First-principles data

compound	symmetry	case	theory	remark	result
Bi3InS6	Cm	Zn substituting for Bi (site 3 of 3), 1 in 9	r2SCAN+rVV10	doubtful: the moment doesn't fit the electron count, so bands are partly filled on this k-mesh	net μ_spin per cell 0.647 μB; largest atomic spin magnetic moment 0.092 μB
intermetallic Mg3HfNi4(110) surface	No. 123	8.7 Å film	DFT-r2SCAN	-	density of electronic states g(E) within roughly 0.2 eV on either side of the Fermi level 0.556 states/eV per atom
strontium ruthenium oxide (SrRu2O6)	No. 162	(10-11)-oriented surface, 13.5 Å film	DFT-HSE06	-	WF 5.14 eV
TaMo3Se7Cl	P1	middle pair	r2SCAN+D3(BJ)	-	density of electronic states g(E) within roughly 0.4 eV on either side of the Fermi level 0.469 states/eV per atom
Pb4SnS3Se2(010) surface	No. 44	11.9 Å film	revTPSS	doubtful: it includes the strain energy of another functional's geometry	surface energy per unit area 0.15 J/m^2
barium silver bismuth telluride (BaAgBiTe3)	No. 11	(010)-oriented surface, 9.0 Å film	HISS	-	calculated band gap 1.87 eV
zirconium telluride (ZrTe3)	No. 11	Hf dopant on a Zr site (HfZr), 1 in 8	HSE06+D3(BJ)	-	substitutional energy 0.35 eV
intermetallic Co7ReFe8	No. 65	middle pair	r2SCAN+rVV10	doubtful: it includes the strain energy of another functional's geometry	pair association energy (negative favors association) 0.025 eV
Ba2RhIr3Sn4	P-4m2	neutral Sn vacancy (site 3 of 3), 30-atom cell, from the pure elements	DFT-PBEsol	-	formation enthalpy 3.20 eV
CsOsF6	R-3m	-	mBJ	-	largest atomic spin magnetic moment 2.610 μB
BaAuO2	P63/mmc	(11-20) surface, 10.5 Å film	DFT-r2SCAN	-	surface energy per unit area 0.43 J/m^2
calcium platinum boride (CaPt3B)	No. 187	neutral antisite Ca on the Pt sublattice (CaPt), 30-atom cell	DFT-r2SCAN	-	density of electronic states g(E) within roughly 0.4 eV on either side of the Fermi level 0.300 states/eV per atom
BeZn2Se2Te(11-20) surface	No. 156	4.0 Å film	r2SCAN+D3(BJ)	-	E_vac − E_CBM 2.83 eV
lithium ruthenium bromide (Li2RuBr6)	No. 162	-	r2SCAN+D3(BJ)-ATM	-	volume 25.2 A^3/atom
ScTi3AsP	No. 38	-	PET-OMAD-S (machine-learned potential)	-	Hill shear modulus 64.98 GPa; polycrystalline Young's modulus (Hill) 166.1 GPa; highest zone-center phonon frequency of the computed cell 364.1 cm^-1; ΔH_mix relative to ScTi3As2 (I4mm) and ScTi3P2 (I4mm) 9.225 meV/atom; VRH Poisson's ratio 0.278; v_L (polycrystal) 6.394 km s⁻¹
intermetallic Mo5Ag2	No. 139	-	DFT-r2SCAN	-	density of electronic states g(E) within roughly 0.4 eV on either side of the Fermi level 0.785 states/eV per atom
Ac4Se2TeSH4	No. 12	-	DFT-PBEsol	-	formation energy per atom -1.48 eV per atom
InGa6P3Sb4	Cm	neutral Sb-on-Ga antisite (site 1 of 6), 42-atom cell, from the pure elements	r2SCAN+SOC	doubtful: it includes the strain energy of another functional's geometry	formation enthalpy 1.68 eV
intermetallic MnNi2Cu	No. 139	-	DFT-HSE06	-	calculated band gap 0.00 eV
chromium titanium zirconium nitride (CrTi2ZrN4)	No. 123	Nb dopant on a Zr site (NbZr), 1 in 4	DFT-r2SCAN	doubtful	net μ_spin per cell 11.07 μB
intermetallic Ta3WRu2(101) surface	No. 123	9.0 Å film	DFT-r2SCAN	-	surface energy per unit area 3.27 J/m^2
intermetallic ScZrZn2(010) surface	No. 63	4.7 Å film	DFT-HSE06	doubtful: it includes the strain energy of another functional's geometry	surface energy per unit area 1.47 J/m^2
Ga3P2As	No. 156	Sn dopant on a Ga site (SnGa) (site 2 of 6), 1 in 24	DFT-PBEsol	doubtful: the moment doesn't fit the electron count, so bands are partly filled on this k-mesh	net μ_spin per cell 0.550 μB; largest atomic spin magnetic moment 0.042 μB
intermetallic Pd3In	No. 221	Cr dopant on an In site (CrIn), 1 in 8	DFT (LDA)	doubtful	net μ_spin per cell 2.115 μB